First-principles data

At the GGA-PBEsol level, WMo4 [C2/m, No. 12] shows a lowest zone-center optical phonon frequency (negative if imaginary) of 141.9 cm^-1.